| formula | space group | system | theory | remark | result | experiment |
|---|---|---|---|---|---|---|
| LaNiRhSn2 | P4/nmm | -1.5% biaxial strain in the (001) plane | r2SCAN meta-GGA | - | strain energy per atom 4.682 meV atom⁻¹; average in-plane stress (tensile positive) -2.407 GPa | - |
| CsRbBrI | P4/mmm | under uniaxial strain of -3% in the [100] direction, other dimensions fixed | optB88-vdW | - | calculated minimum direct band gap 3.742 eV | - |
| MgCd₂ZnO₄ | Pmm2 | - | rev-vdW-DF2 | - | theoretical density 6.067 g/cm3; nearest-neighbor distance averaged over all atoms 2.083 Å; a-axis length 5.675 Å; b-axis length 5.700 Å; lattice constant c 3.202 Å; mean bond length between the Cd site and its 4 nearest neighbours 2.316 Å | - |
| VSnS₂Se₂ | Pm | (100)-plane biaxial strain: +4.5% | DFT-LDA | - | D(E) averaged from about 0.2 eV below to about 0.2 eV above EF 0.614 states/eV per atom; near-EF spin polarization 6.62 %; highest spin magnetic moment among all atomic sites 0.395 Bohr magnetons | - |
| 2H delafossite YCuO₂ | - | (10-10)-plane biaxial strain: +1.2% | DFT (PBEsol) | - | strain energy per atom 3.064 meV atom⁻¹; average in-plane stress (tensile positive) 3.043 GPa | - |
| MgHg3S4 | R3m | +1.6% biaxial strain in the (0001) plane | HSE06 hybrid DFT | - | εzz (z normal to the (0001) plane) -1.328 % | - |
| Hf2VW3 | P4/mmm | - | MACE-MPA-0 (machine-learned potential) | without LO-TO splitting | highest optical phonon frequency at Γ 210 cm^-1 | - |
| Ru₂Co₂Al₇ | C2/m | - | PBEsol+DMFT | - | maximum PM-phase persistent d-shell moment 0.209 Bohr magnetons; max. d-shell μ_inst 1.382 Bohr magnetons; ratio of the quasiparticle effective mass to the band mass 1.283 | - |
| Sr₂SnPtO₆ | Fm-3m | - | sX-LDA | - | calculated energy gap 1.41 eV | - |
| rock-salt dipotassium disulfide | - | - | DFT (PBEsol) | - | D(E) averaged from about 0.2 eV below to about 0.2 eV above EF 3.448 states/eV per atom; Fermi velocity averaged over the Fermi surface 1.182 10⁵ m/s; energy relative to the P-62m phase 690.7 meV atom⁻¹ | - |
| copper(II) bromide | C2/m | - | rev-vdW-DF2 | - | ΔEf -0.53 eV atom⁻¹ | formation enthalpy -139 kJ/mol (298 K) |
| SnSiO4 | F-43m | - | DFT-LDA | - | conduction-band effective mass 0.50 m_e | - |
| Co4ZnIn3 | P4/mmm | - | DFT (PBEsol) | - | bulk elastic modulus 161 GPa | - |
| NbCoPtAl | F-43m | - | BLYP | - | mean atomic volume 15.5 Å³/atom | - |
| Ge4STe3 | R3m | +0.5% biaxial strain in the (0001) plane | DFT (PBEsol) | - | strain energy per atom 0.215 meV atom⁻¹; average in-plane stress (tensile positive) 0.346 GPa | - |
| MoRh6Ga | P4/mmm | +1.2% uniaxial strain along [100] | SevenNet-0 (machine-learned potential) | - | strain energy per atom 0.956 meV atom⁻¹; uniaxial tensile stress (negative in compression) 1.726 GPa | - |
| CrNiCo₄Al₂ | R-3m | - | r2SCAN meta-GGA | - | D(E) averaged from about 0.2 eV below to about 0.2 eV above EF 0.601 states/eV per atom; near-EF spin polarization 28.14 %; Hill-averaged shear modulus GH 99.25 GPa; aggregate Young's modulus Y (VRH) 256.1 GPa; C11 382.9 GPa; C12 136.8 GPa | - |
| Al₃SbAs₂ | P-3m1 | P-3m1 chemical order, 17% hetero-pairs | DFT-LDA | - | calculated energy gap 0.00 eV | - |
| Sr₂WTiO₆ | C2/m | -2.4% axial strain in the [100] direction | DFT (PBEsol) | - | a-axis length 9.689 Å; b-axis length 5.590 Å; lattice constant c 5.531 Å; theoretical density 6.950 g/cm3; nearest-neighbor distance averaged over all atoms 2.101 Å; minimum distance from O to its nearest neighbors 1.944 Å | - |
| ordered GeSe₀.₇₅Te₀.₂₅ | R3m | - | PET-MAD-S 1.6 (machine-learned potential) | - | min. optical phonon freq. at Γ (imag. as negative) 46.21 cm^-1 | - |
| Al₈N₂AsP₃Sb₂ | C2 | cell parameters taken from Ga₈N₂AsP₃Sb₂ | evGW0@PBEsol | - | calculated energy gap 1.48 eV | - |
| MnCo₃Ni₂ | Amm2 | - | HISS | - | D(E) averaged from about 0.2 eV below to about 0.2 eV above EF 0.255 states/eV per atom; near-EF spin polarization -32.80 %; highest spin magnetic moment among all atomic sites 3.771 Bohr magnetons | - |
| bismuth oxytelluride | I4/mmm | - | SevenNet-0 (machine-learned potential) | - | bulk elastic modulus 65 GPa | - |
| RbCuGeF6 | P312 | - | DFT (PBEsol) | - | calculated minimum direct band gap 0.541 eV | - |
| Pt₂Ge₂TeSe | P2₁ | under uniaxial strain of +2% in the [010] direction, other dimensions fixed | evGW0@r2SCAN | - | calculated energy gap 0.73 eV | - |
| V3Mn4Ga | R-3m | on the lattice of V3Mn4Si | r2SCAN meta-GGA | doubtful | nearest-neighbor distance averaged over all atoms 2.433 Å; mean bond length between the Ga site and its 14 nearest neighbours 2.631 Å | - |
| ordered Zr₀.₂₅Ti₀.₇₅O₂ | Pm | under uniaxial strain of +2.4% in the [010] direction, other dimensions fixed | PET-MAD-S 1.6 (machine-learned potential) | - | strain energy per atom 7.111 meV atom⁻¹; uniaxial tensile stress (negative in compression) 7.660 GPa | - |
| Mo₂InGaO₈ | Imm2 | P = 5 GPa | MN15-L | - | D(E) averaged from about 0.4 eV below to about 0.4 eV above EF 0.193 states/eV per atom; near-EF spin polarization 99.32 %; highest spin magnetic moment among all atomic sites 1.419 Bohr magnetons | - |
| Hf3ZrO8 | P-4m2 | -1% biaxial strain in the (001) plane | r2SCAN meta-GGA | - | a-axis length 3.536 Å; lattice constant c 10.42 Å; theoretical density 9.620 g/cm3; nearest-neighbor distance averaged over all atoms 2.047 Å; minimum distance from Zr to its nearest neighbors 2.057 Å; distance from Zr to its farthest first-shell neighbor 2.057 Å | - |
| Sr₂CaRuO₆ | I4/m | - | PBEsol+DMFT | - | maximum PM-phase persistent d-shell moment 1.439 Bohr magnetons; max. d-shell μ_inst 2.095 Bohr magnetons | - |
| CoCrRhSe₄ | Cm | - | DFT (PBEsol) | - | magnetic moment 0.39 μB per atom | - |
| Sc₄BiTeSeS | P2/m | - | DFT (PBEsol) | - | mean atomic volume 21.6 Å³/atom | - |